Calculations on the gas-phase reaction Ni(CO)3(NCMe) → Ni(CO)2(NCMe) + CO (NCMe: acetonitrile) with r²SCAN-D4//PBE0-D3(BJ) (remark: this method missed its lab check) yield a bond dissociation enthalpy, ΔH_298 of 126.3 kJ/mol. Calculations on Al0.67Sc0.33N (wurtzite), In content 8.33% of cation sites (stress-free, one Al28Sc16In4N48 SQS, homogeneous ferroelectric reversal along the path through the layered-hexagonal nonpolar reference) with LDA (remark: not checked against measurements) yield a barrier height for polarization switching of 68.9 meV per formula unit, an energy difference between the reversed and initial states at fixed dopant positions of 4.2 meV per formula unit and a P_s along c (ΔP/2) of 110.1 μC cm⁻². With scalar-relativistic Hartree-Fock, we obtain for an isolated pair of neutral Zn and Nb atoms (lowest electronic state found, relative to the separate atoms) (remark: not checked against measurements) an interatomic potential energy U(r) at r = 1.3 Å of 39.38 eV, an interatomic potential energy U(r) at r = 1.4 Å of 27.18 eV, an interatomic potential energy U(r) at r = 1.5 Å of 19.09 eV, an interatomic potential energy U(r) at r = 1.6 Å of 13.41 eV, an interatomic potential energy U(r) at r = 1.8 Å of 6.651 eV and an interatomic potential energy U(r) at r = 2 Å of 3.350 eV. With HSE06 + Boltzmann transport with a constant mean free path, we obtain for Pd5HgP (space group P4/mmm) (r2SCAN structure) (remark: the same calculation in r2SCAN missed its lab check; the mean Hall coefficient's sign depends on the scattering that is assumed) an ordinary low-field Hall coefficient R_H for B ∥ a at 295 K (negative for electrons) of 2.64 ×10⁻¹⁰ m³/C, an ordinary weak-field Hall coefficient at 295 K with the field along the c axis (negative for electron-like carriers) of 1.03 ×10⁻¹⁰ m³/C and a direction-averaged initial slope dρ_H/dB of the ordinary Hall resistivity at 295 K (negative if electron-like) of 2.10 ×10⁻¹⁰ m³/C. Calculations on the gas-phase TS for protolytic formation of TaBr4Cl from TaBr5 and HCl with release of HBr (singlet PES) with ωB97X-D3(BJ) yield a length of the forming H–Br bond of 1.66 Å and a Mayer bond order of the incipient H···Br bond of 0.50. Calculations on (Pb, Ta) co-doped anatase TiO2 (1 Pb_Ti + 2 Ta_Ti in 8 f.u.) (minimum-energy configuration among those examined, symmetry P2, at zero applied stress, ideal anatase axes ordered a ≤ b) with LDA (remark: the same calculation in r2SCAN+rVV10 missed its lab check; functionals disagree on how polar it is; one mode may be slightly unstable) yield a frequency of the soft mode polarized along a of 224 cm^-1, a b-axis soft-mode frequency of 224 cm^-1, a soft-mode frequency (E ∥ c) of 262 cm^-1, an a-axis soft-mode contribution normalized to the a-axis ionic dielectric constant of 0.15, a b-axis soft-mode contribution normalized to the b-axis ionic dielectric constant of 0.15 and a soft-mode share of the c-axis lattice permittivity of 0.24. With r²SCAN, we obtain for an excess hydrogen atom in a-Ti35Al15N50 (in one cell, at the most stable site, with nearby atoms Al 1.72, Al 1.87, Ti 2.24 Å away) (remark: a learned potential made the glass) a vibrational frequency ν_min of H (lowest of 3 modes, fixed host) of 928 cm^-1, a median of the three hydrogen vibration frequencies in the frozen-host approximation of 1158 cm^-1 and a highest of the three normal-mode frequencies of hydrogen in a rigid host of 1499 cm^-1. Calculations on an As dopant on an O site in α-quartz SiO2 (space group P3221) with DD-RSH-CAM yield a r_min(As–Si), charge state q = -1 of 2.16 Å and a displacement of As from the lattice site in charge state -1 of 0.85 Å.